Computed values

| Formula | Space group | System | Functional | Bi-Si bond length (4 nearest Si atoms) [Å] | Bi–Si bond-stretching force constant (4 nearest Si neighbours) [eV/Å²] |
|---|---|---|---|---|---|
| zinc-blende GeSi | F-43m | Bi on Ge's site, ordered model, charge +1 | HSE06 | 2.62 | 7.4 |
| β-silicon carbide | - | point defect Bi_{C}, in the q = +1 charge state | GGA-PBEsol | 2.35 | 16.9 |